Calculated properties

orthorhombic IrRh2Zr3 [Cmmm, orthorhombic]
functional: r2SCAN
C44: 47.1 GPa
C55: 47.8 GPa
C66: 0.8 GPa

trigonal PdK2F6 [P-3m1, trigonal]
functional: r2SCAN
C11: 66.1 GPa
C12: 22.4 GPa
C13: 18.9 GPa
C33: 47.9 GPa
C44: 11.9 GPa
C14: -3.7 GPa

trigonal CrMnLaO6 [P-31c, trigonal]
functional: r2SCAN+U
C11: 281 GPa
C12: 139 GPa
C13: 98.0 GPa
C33: 195 GPa
C44: 49.7 GPa
C15: 30.5 GPa

BaCaGa4O8 [Imm2]
functional: r2SCAN
C44: 43.3 GPa
C55: 41.3 GPa
C66: 37.2 GPa

hexagonal Ga2Pd4YLa [P-6m2, hexagonal]
functional: r2SCAN
C11: 169 GPa
C12: 95.0 GPa
C13: 69.8 GPa
C33: 133 GPa
C44: 28.4 GPa

monoclinic Ga5Zn7 [C2/m, monoclinic]
functional: r2SCAN
C44: 9.9 GPa
C55: 29.3 GPa
C66: 12.3 GPa
C15: 3.4 GPa
C25: -1.0 GPa
C35: 1.9 GPa

monoclinic Cu5Pd4B [C2/m, monoclinic]
functional: r2SCAN
C44: 70.2 GPa
C55: 14.7 GPa
C66: 60.8 GPa
C15: -19.6 GPa
C25: -4.5 GPa
C35: 14.5 GPa

triclinic C14H20Cl4N2O4U [P-1, triclinic]
functional: r2SCAN+rVV10
C45: -4.5 GPa
C46: 0.1 GPa
C56: 0.9 GPa

monoclinic CuCaAs2O7 [P21/c, monoclinic]
functional: r2SCAN
C46: -14.7 GPa

ScMg2Zn [I4/mmm]
functional: r2SCAN
C11: 98.2 GPa
C12: 25.2 GPa
C13: 44.3 GPa
C33: 72.9 GPa
C44: 55.8 GPa
C66: 39.5 GPa

triclinic ZnCo(HPO3)2·5H2O [P-1, triclinic]
functional: r2SCAN+U
C24: 0.9 GPa
C25: -4.7 GPa
C26: -0.8 GPa
C34: 3.3 GPa
C35: 0.5 GPa
C36: 2.0 GPa

monoclinic MnAsO4·H2O [C2/c, monoclinic]
functional: r2SCAN+U
C44: 34.4 GPa
C55: 45.5 GPa
C66: 36.9 GPa
C15: -25.8 GPa
C25: -6.7 GPa
C35: -17.5 GPa

monoclinic AuBO3 [P21/c, monoclinic]
functional: r2SCAN+rVV10
C11: 60.2 GPa
C12: 44.1 GPa
C13: 55.4 GPa
C22: 343 GPa
C23: 123 GPa
C33: 173 GPa

monoclinic TiHf5C6 [C2/m, monoclinic]
functional: r2SCAN
C46: 7.3 GPa

monoclinic Sn4Ir2La3 [C2/m, monoclinic]
functional: r2SCAN
C11: 102 GPa
C12: 74.9 GPa
C13: 36.5 GPa
C22: 145 GPa
C23: 44.5 GPa
C33: 161 GPa

monoclinic Zr4GeAs7 [Pm, monoclinic]
functional: r2SCAN
C11: 213 GPa
C12: 69.2 GPa
C13: 64.6 GPa
C22: 219 GPa
C23: 60.9 GPa
C33: 229 GPa